Simulation summary

r²SCAN+rVV10 predicts that Sn substituting for Mg in Mg2YPd5 (space group I4/mmm) (1 in 8) has a density of states within about 0.4 eV of the Fermi energy of 0.315 states/eV per atom.